Simulation summary

1. bixbyite In2O3, Ga(In), charge +1, spin 1/2, on the In site with 6 O at a mean 2.18 Å, about C1 symmetry, nucleus: In with 6 O at 2.12 to 2.23 Å, 2.23 Å from the atom with the most spin: HSE06 quadrupole coupling eQVzz/h of ¹¹⁵In -117 MHz, field-gradient asymmetry η 0.22, net spin on the atom (in its Voronoi cell) -0.009 electrons, net s spin on the atom (in its PAW sphere) -0.007 electrons, net p spin on the atom (in its PAW sphere) -0.007 electrons, net d spin on the atom (in its PAW sphere) 0.002 electrons